Simulation summary

CrNi5 [Cmmm] by r2SCAN meta-GGA => cell volume per atom 10.8 Å3/atom
NiPtSe4 [P2/m], on the lattice of PtNiS4 by vdW-DF-cx (remark: doubtful: it relaxed to a cell whose proportions differ from the given one's by over 8%) => computed E_g 0.00 eV
KLaSTe [R3m] by r2SCAN meta-GGA => unit-cell parameter a 4.483 Å, length of lattice vector c 23.36 Å, volumetric mass density 4.139 g/cm3, average nearest-neighbour interatomic distance 3.118 Å, mean Te–neighbor distance (6 nearest neighbors) 3.350 Å
β-TaNO [P21/c], -1% biaxial strain in the (001) plane by PET-MAD-S 1.6 (machine-learned potential) => total energy per atom referenced to zero strain 3.983 meV/atom, average in-plane stress (tensile positive) -5.955 GPa
Cu2I4Zn [I-42m], +1% uniaxial strain along [100] by DFT (PBEsol) => wavenumber of the lowest-lying optical phonon at the Brillouin zone centre (negative if imaginary) 50.57 cm^-1, mean high-frequency relative permittivity 5.810, direction-averaged n(0) 2.410
V6Mo [R-3], -3% biaxial strain in the (0001) plane by r2SCAN+rVV10 (remark: doubtful) => total energy per atom referenced to zero strain 10.59 meV/atom
AgCl6NaPt [P312] by SevenNet-0 (machine-learned potential) => Hill shear modulus 6.56 GPa, Young's modulus (Voigt–Reuss–Hill average) 17.50 GPa, elastic constant C11 31.99 GPa, elastic constant C12 19.63 GPa, elastic constant C13 9.87 GPa, elastic constant C33 21.97 GPa
NbSbW2 [P4_2/mmc] by PET-MAD-S 1.6 (machine-learned potential) => elastic constant C44 67.24 GPa, Poisson's ratio (Hill) 0.310, longitudinal sound velocity v_l (polycrystalline) 4.894 km/s, isotropic aggregate V_S 2.568 km/s, Debye temperature (elastic) 332.0 K
Al3AuGe2Y3 [P-62m] by r2SCAN meta-GGA => e-ph resistivity at 300 K (I ∥ ab) 66.85 μΩ cm, c-axis electron-phonon resistivity at 300 K 127.6 μΩ cm, e-ph coupling constant 0.786, conduction-electron mean free path at 300 K 3.135 nm
Ca2MgNSb [P4/mmm] by PET-OMat-S (machine-learned potential) => Hill shear modulus 47.51 GPa, Young's modulus (Voigt–Reuss–Hill average) 112.7 GPa, elastic constant C11 117.2 GPa, elastic constant C12 15.09 GPa, elastic constant C13 40.09 GPa, elastic constant C33 114.7 GPa
AlGaN2 [P4/nmm], at 10 GPa by SCAN0 => computed E_g 4.83 eV
BrKO6Pd [P312] by r2SCAN meta-GGA => wavenumber of the lowest-lying optical phonon at the Brillouin zone centre (negative if imaginary) 105.2 cm^-1, mean high-frequency relative permittivity 4.535, direction-averaged n(0) 2.130
Hf2InN [P6_3/mmc] by PET-OMat-S (machine-learned potential) => cell volume per atom 17.0 Å3/atom
PdAu2AgIn [P3m1], on the lattice of CoAu2AgIn by r2SCAN meta-GGA => density of states within about 0.2 eV of the Fermi energy 0.322 states/eV per atom
GeMo3Si2 [P4/mmm] by r2SCAN meta-GGA => computed E_g 0.00 eV
Ga3InO8Zn2 [R-3m] by MACE-MPA-0 (machine-learned potential) => B_0 159 GPa